{"compound": "RhPtCu2Te8", "space_group": "C2/m", "method": "GGA-PBEsol", "bulk modulus [GPa]": 51}
{"compound": "PbCdSn2Se4", "space_group": "Pmmm", "system": "+3.38% shear strain between [100] and [010]", "method": "sX-LDA", "energy relative to the unstrained cell [meV/atom]": 1.626, "shear stress [GPa]": 0.603}